Simulation summary

amorphous In-Ga-Zn oxide (In:Ga:Zn = 2:1:3), In atom (bonded to 6 O; 3.57 Å from the defect) at interstitial H (charge +1; as a hydroxyl; nearest metals In at 2.5 Å, In at 2.6 Å, Ga at 2.6 Å, Zn at 2.7 Å and In at 2.7 Å) / HSE06 on r²SCAN geometries (remark: such values missed their lab check, which had only other elements; a learned potential made the glass) / QCC C_Q for In-115: 239 MHz
amorphous In-Ga-Zn oxide (In:Ga:Zn = 3:1:1), In atom (with a share of the trapped electrons; neighbours O at 2.13, 2.19, 2.21 and 2.24 Å; nearest metal In at 2.80 Å; 3.03 Å from the defect) at interstitial H (charge -1; as a hydroxyl; nearest metals Zn at 2.3 Å, In at 2.4 Å, In at 2.5 Å, In at 3.0 Å and In at 3.2 Å) / HSE06 on r²SCAN geometries (remark: such values missed their lab check, which had only other elements; a learned potential made the glass; it may ionize in a larger cell; metals trap two of the electrons, and in HSE06 such forms are almost never as stable as charge +1) / QCC C_Q for In-115: 296 MHz / electric field gradient asymmetry parameter: 0.23
amorphous indium gallium oxide with an atomic In:Ga ratio of 2:1, In atom (bonded to 5 O; 3.71 Å from the defect) at an O vacancy (charge +2; the missing O was bonded to 1 In and 2 Ga; nearest metals Ga at 2.1 Å, Ga at 2.2 Å, In at 2.3 Å, Ga at 3.2 Å and In at 3.5 Å) / HSE06 on r²SCAN geometries (remark: such values missed their lab check, which had only other elements; a learned potential made the glass) / QCC C_Q for In-115: -190 MHz
amorphous In-Zn oxide (In:Zn = 2:1), In atom (bonded to 6 O; 3.08 Å from the defect) at an O vacancy holding one H (charge -1; as H on metal; the missing O was bonded to 3 In; nearest metals In at 1.9 Å, In at 2.0 Å, In at 2.7 Å, Zn at 3.0 Å and Zn at 3.1 Å) / LAK on r²SCAN geometries (remark: such values missed their lab check, which had only other elements; a learned potential made the glass; it may ionize in a larger cell; metals trap two of the electrons, and in HSE06 such forms are almost never as stable as charge +1) / QCC C_Q for In-115: -223 MHz
a-InGaZnO (In:Ga:Zn = 4:1:1), In atom (bonded to 5 O; 3.24 Å from the defect) at an O vacancy (charge +2; the missing O was bonded to 2 In and 1 Ga; nearest metals In at 2.5 Å, Ga at 2.6 Å, In at 2.6 Å, In at 3.2 Å and In at 3.5 Å) / LAK on r²SCAN geometries (remark: such values missed their lab check, which had only other elements; a learned potential made the glass) / QCC C_Q for In-115: -189 MHz
amorphous indium zinc oxide with an atomic In:Zn ratio of 5:1, In atom (bonded to 6 O; 3.75 Å from the defect) at an O vacancy with one H 2.3 Å away (charge -1; as H on metal; the missing O was bonded to 1 In and 2 Zn; the metals nearest to the vacant site are Zn at 1.5 Å, Zn at 1.6 Å, In at 1.8 Å, In at 3.0 Å and In at 3.7 Å) / DFT-r2SCAN (remark: such values missed their lab check, which had only other elements; a learned potential made the glass; it may ionize in a larger cell; metals trap two of the electrons, and in HSE06 such forms are almost never as stable as charge +1) / QCC C_Q for In-115: 173 MHz / electric field gradient asymmetry parameter: 0.68
amorphous In-Ga-Zn oxide (In:Ga:Zn = 2:1:2), In atom (with a share of the trapped electrons; neighbours O at 2.23, 2.25, 2.25, 2.27 and 2.35 Å; nearest metal Zn at 2.96 Å; 1.68 Å from the defect) at an O vacancy (charge 0; the missing O was bonded to 2 In and 1 Zn; nearest metals In at 1.7 Å, In at 1.9 Å, Zn at 2.0 Å, Zn at 2.9 Å and Ga at 3.6 Å) / DFT-r2SCAN (remark: such values missed their lab check, which had only other elements; a learned potential made the glass) / QCC C_Q for In-115: -111 MHz / electric field gradient asymmetry parameter: 0.59
a-InGaZnO (In:Ga:Zn = 5:1:6), In atom (bonded to 6 O at 2.03 to 2.52 Å), defect-free, quenched sample 7 / LAK on r²SCAN geometries (remark: such values missed their lab check, which had only other elements; a learned potential made the glass) / QCC C_Q for In-115: 219 MHz
a-InGaZnO (In:Ga:Zn = 5:1:3), In atom (bonded to 5 O; 3.27 Å from the defect) at interstitial H (charge -1; as a hydroxyl; nearest metals In at 2.3 Å, Zn at 2.5 Å, In at 2.5 Å, In at 2.7 Å and Zn at 3.0 Å) / DFT-r2SCAN (remark: such values missed their lab check, which had only other elements; a learned potential made the glass; metals trap two of the electrons, and in HSE06 such forms are almost never as stable as charge +1; includes a lasting rearrangement of the glass) / QCC C_Q for In-115: -200 MHz / electric field gradient asymmetry parameter: 0.66
a-InGaZnO (In:Ga:Zn = 10:1:1), In atom (with a share of the trapped electrons; neighbours O at 2.12, 2.12 and 2.14 Å; nearest metal Ga at 2.69 Å; 2.64 Å from the defect) at interstitial H (charge -1; as a hydroxyl; nearest metals In at 2.6 Å, In at 2.6 Å, In at 2.8 Å, In at 2.9 Å and Zn at 2.9 Å) / LAK on r²SCAN geometries (remark: such values missed their lab check, which had only other elements; a learned potential made the glass; metals trap two of the electrons, and in HSE06 such forms are almost never as stable as charge +1; includes a lasting rearrangement of the glass) / QCC C_Q for In-115: 254 MHz / electric field gradient asymmetry parameter: 0.74
amorphous In2O3, In atom (bonded to 6 O at 2.15 to 2.30 Å), defect-free, quenched sample 5 / r²SCAN with semicore states (remark: such values missed their lab check, which had only other elements; a learned potential made the glass) / QCC C_Q for In-115: -91 MHz
a-InGaZnO (In:Ga:Zn = 3:2:1), In atom (bonded to 6 O; 2.87 Å from the defect) at interstitial H (charge -1; as a hydroxyl; nearest metals Ga at 2.3 Å, Ga at 2.6 Å, Zn at 2.6 Å, Ga at 2.7 Å and In at 2.9 Å) / LAK on r²SCAN geometries (remark: such values missed their lab check, which had only other elements; a learned potential made the glass; it may ionize in a larger cell; metals trap two of the electrons, and in HSE06 such forms are almost never as stable as charge +1) / QCC C_Q for In-115: 154 MHz
amorphous indium gallium oxide with an atomic In:Ga ratio of 3:1, In atom (bonded to 6 O at 2.19 to 2.37 Å), defect-free, quenched sample 6 / LAK on r²SCAN geometries (remark: such values missed their lab check, which had only other elements; a learned potential made the glass) / QCC C_Q for In-115: 170 MHz
amorphous indium zinc oxide with an atomic In:Zn ratio of 1:1, In atom (bonded to 5 O; to 6 O without the defect; 2.46 Å from the defect) at an O vacancy with one H 4.6 Å away (charge -1; as H on metal; the missing O was bonded to 3 In and 1 Zn; the metals nearest to the vacant site are In at 1.7 Å, In at 2.3 Å, In at 2.5 Å, In at 2.5 Å and Zn at 3.5 Å) / HSE06 on r²SCAN geometries (remark: such values missed their lab check, which had only other elements; a learned potential made the glass; it may ionize in a larger cell; metals trap two of the electrons, and in HSE06 such forms are almost never as stable as charge +1) / QCC C_Q for In-115: -173 MHz
a-InGaZnO (In:Ga:Zn = 2:1:1), In atom (bonded to 6 O; 3.39 Å from the defect) at interstitial H (charge +1; as a hydroxyl; nearest metals Ga at 2.3 Å, In at 2.6 Å, In at 2.8 Å, Ga at 3.1 Å and In at 3.2 Å) / HSE06 on r²SCAN geometries (remark: such values missed their lab check, which had only other elements; a learned potential made the glass; includes a lasting rearrangement of the glass) / QCC C_Q for In-115: -261 MHz
amorphous In-Zn oxide (In:Zn = 1:2), In atom (bonded to 5 O and 1 H; to 5 O without the defect; 2.18 Å from the defect) at interstitial H (charge -1; as H on metal; nearest metals Zn at 1.6 Å, In at 2.2 Å, Zn at 2.4 Å, Zn at 3.1 Å and In at 3.3 Å) / DFT-r2SCAN (remark: such values missed their lab check, which had only other elements; a learned potential made the glass; usually not the lowest form at this charge) / QCC C_Q for In-115: 311 MHz / electric field gradient asymmetry parameter: 0.69
amorphous In-Ga oxide (In:Ga = 1:1), In atom (bonded to 6 O; 2.69 Å from the defect) at interstitial H (charge -1; as H on metal; nearest metals Ga at 1.6 Å, In at 2.0 Å, Ga at 2.7 Å, In at 2.7 Å and Ga at 3.3 Å) / HSE06 on r²SCAN geometries (remark: such values missed their lab check, which had only other elements; a learned potential made the glass; usually not the lowest form at this charge) / QCC C_Q for In-115: 195 MHz
a-InGaZnO (In:Ga:Zn = 1:2:1), In atom (bonded to 6 O; 3.18 Å from the defect) at an O vacancy with one H 3.9 Å away (charge -1; as H on metal; the missing O was bonded to 1 In, 2 Ga and 1 Zn; the metals nearest to the vacant site are Ga at 1.8 Å, In at 2.0 Å, In at 2.2 Å, Zn at 2.5 Å and In at 3.2 Å) / HSE06 on r²SCAN geometries (remark: such values missed their lab check, which had only other elements; a learned potential made the glass; the structure isn't a minimum in HSE06; metals trap two of the electrons, and in HSE06 such forms are almost never as stable as charge +1) / QCC C_Q for In-115: -277 MHz
a-InGaZnO (In:Ga:Zn = 1:4:1), In atom (bonded to 5 O and 1 H; to 5 O without the defect; 1.90 Å from the defect) at an O vacancy holding one H (charge -1; as H on metal; the missing O was bonded to 1 In, 1 Ga and 1 Zn; nearest metals Ga at 1.5 Å, In at 1.8 Å, Zn at 2.3 Å, In at 3.4 Å and Ga at 3.6 Å) / DFT-r2SCAN (remark: such values missed their lab check, which had only other elements; a learned potential made the glass; metals trap two of the electrons, and in HSE06 such forms are almost never as stable as charge +1) / QCC C_Q for In-115: -115 MHz / electric field gradient asymmetry parameter: 0.83